Computed values

## rhombohedral As$_{2}$Cu$_{3}$K$_{2}$Rb (space group No. 166), P$_{\mathrm{As}}$ center, substitution level 1/8
HSE06 results
remark: doubtful: it includes the strain energy of another functional's geometry
substitution energy E$_{sub}$: 0.03 eV

## monoclinic Ga$_{3}$In$_{4}$N$_{7}$ (space group No. 8), C$_{\mathrm{N}}$ center (site 6 of 7), substitution level 1/21
PBEsol results
substitution energy E$_{sub}$: 3.11 eV

## trigonal Al$_{6}$CuNiPt$_{2}$ (space group No. 156), Ge$_{\mathrm{Al}}$ center (next to 3 Cu and 3 Pt), substitution level 1/24
PET-OMat-S (machine-learned potential) results
substitution energy E$_{sub}$: 1.35 eV

## chalcopyrite AgInTe$_{2}$, Sc$_{\mathrm{In}}$ center, substitution level 1/8
HSE06 results
remark: doubtful: it includes the strain energy of another functional's geometry
substitution energy E$_{sub}$: -1.64 eV

## Sc2TiB6 (space group P-31m), Hf substituting for Sc, 1 in 12
r²SCAN+SOC results
substitution energy E$_{sub}$: -0.56 eV

## Mg3Y3Ir2Zn (space group P31m), Ta substituting for Y, 1 in 9
HSE06 results
substitution energy E$_{sub}$: 1.65 eV

## tetragonal Sb$_{4}$Zr$_{3}$ (space group No. 139), Hf$_{\mathrm{Zr}}$ center (14-fold site), substitution level 1/15
LDA results
remark: doubtful: it includes the strain energy of another functional's geometry
substitution energy E$_{sub}$: 0.50 eV

## orthorhombic Co$_{2}$Ge$_{2}$Ni (space group No. 51), As$_{\mathrm{Ge}}$ center (9-fold site), substitution level 1/12
r2SCAN results
substitution energy E$_{sub}$: 0.12 eV

## tetragonal CdPb$_{2}$S$_{2}$Se (space group No. 139), Bi$_{\mathrm{Pb}}$ center, substitution level 1/10
HSE06 results
substitution energy E$_{sub}$: 1.16 eV

## tetragonal PbSe$_{2}$ (space group No. 140), Mg$_{\mathrm{Pb}}$ center, substitution level 1/8
r2SCAN results
remark: doubtful: it includes the strain energy of another functional's geometry
substitution energy E$_{sub}$: -0.84 eV

## tetragonal NiRhSi$_{2}$ (space group No. 99), Pt$_{\mathrm{Ni}}$ center, substitution level 1/8
SOGGA results
remark: doubtful: it includes the strain energy of another functional's geometry
substitution energy E$_{sub}$: -0.14 eV

## 6H-BaFeO$_{3}$, Ir$_{\mathrm{Fe}}$ center (site 1 of 2), substitution level 1/6
r²SCAN+rVV10 results
remark: doubtful: it includes the strain energy of another functional's geometry
substitution energy E$_{sub}$: 2.38 eV

## rhombohedral B$_{2}$FeInO$_{6}$ (space group No. 148), Zn$_{\mathrm{In}}$ center, substitution level 1/4
r2SCAN results
remark: not the ground state
substitution energy E$_{sub}$: 2.43 eV

## OII-HfO$_{2}$, Ti$_{\mathrm{Hf}}$ center, substitution level 1/16
AM05 results
remark: doubtful: it includes the strain energy of another functional's geometry
substitution energy E$_{sub}$: 1.88 eV

## orthorhombic GeS$_{2}$ (space group No. 43), Mg$_{\mathrm{Ge}}$ center (site 1 of 2), substitution level 1/12
r2SCAN results
substitution energy E$_{sub}$: 0.68 eV

## rhombohedral CoGeNi$_{3}$Si$_{3}$ (space group No. 146), Sn$_{\mathrm{Ge}}$ center, substitution level 1/4
PET-MAD-S 1.6 (machine-learned potential) results
substitution energy E$_{sub}$: 0.93 eV

## tetragonal NiPd$_{2}$Zn (space group No. 123), Al$_{\mathrm{Zn}}$ center, substitution level 1/8
r2SCAN results
substitution energy E$_{sub}$: -1.09 eV

## kesterite-type Cu$_{2}$GeS$_{4}$Zn, Ag$_{\mathrm{Zn}}$ center, substitution level 1/4
r2SCAN results
substitution energy E$_{sub}$: 1.77 eV

## Sn2Sb2Se5 (space group P-3m1), As substituting for Sb, 1 in 8
LDA results
remark: doubtful: it includes the strain energy of another functional's geometry
substitution energy E$_{sub}$: 0.46 eV

## cubic AlMn (space group No. 221), Co$_{\mathrm{Al}}$ center, substitution level 1/16
r²SCAN+rVV10 results
substitution energy E$_{sub}$: -0.11 eV

## tetragonal CdHg$_{2}$Te$_{4}$Zn (space group No. 111), Mg$_{\mathrm{Zn}}$ center, substitution level 1/4
PBEsol results
substitution energy E$_{sub}$: -0.84 eV

## Y5As3 (space group P-31m), Si substituting for As, 1 in 18
r²SCAN+SOC results
remark: doubtful: it includes the strain energy of another functional's geometry
substitution energy E$_{sub}$: 1.20 eV

## L12 MnPt$_{3}$ (space group No. 221), Si$_{\mathrm{Pt}}$ center, substitution level 1/24
HSE06 results
remark: doubtful: it includes the strain energy of another functional's geometry
substitution energy E$_{sub}$: -1.19 eV

## tetragonal BaIn$_{2}$Sb (space group No. 99), Sn$_{\mathrm{In}}$ center, substitution level 1/16
HSE06 results
substitution energy E$_{sub}$: 0.35 eV

## c-N$_{4}$Zr$_{3}$, Re$_{\mathrm{Zr}}$ center, substitution level 1/12
MACE-MPA-0+D3(BJ) (machine-learned potential) results
substitution energy E$_{sub}$: 4.75 eV

## monoclinic AuLiP$_{2}$ (space group No. 12), Zn$_{\mathrm{Au}}$ center, substitution level 1/12
MACE-MPA-0 (machine-learned potential) results
substitution energy E$_{sub}$: 0.62 eV

## tetragonal Al$_{6}$SrZn$_{2}$ (space group No. 123), La$_{\mathrm{Sr}}$ center, substitution level 1/4
r2SCAN results
substitution energy E$_{sub}$: -0.64 eV

## tetragonal Ge$_{3}$N$_{4}$ (space group No. 141), B$_{\mathrm{Ge}}$ center (4-fold site), substitution level 1/12
vdW-DF2 results
substitution energy E$_{sub}$: 1.81 eV

## orthorhombic HgNaO$_{4}$P (space group No. 63), S$_{\mathrm{O}}$ center (site 2 of 2), substitution level 1/16
LDA results
remark: doubtful: it includes the strain energy of another functional's geometry
substitution energy E$_{sub}$: 3.07 eV

## orthorhombic GaNOZn (space group No. 29), As$_{\mathrm{N}}$ center, substitution level 1/8
PET-OMat-S (machine-learned potential) results
substitution energy E$_{sub}$: 2.18 eV

## monoclinic AuSr$_{2}$Zn$_{5}$ (space group No. 11), Pd$_{\mathrm{Au}}$ center, substitution level 1/4
r2SCAN results
substitution energy E$_{sub}$: 0.27 eV

## SrTiO3 (space group Imma), Ta substituting for Ti, 1 in 6
HSE06 results
remark: doubtful: it includes the strain energy of another functional's geometry
substitution energy E$_{sub}$: 1.19 eV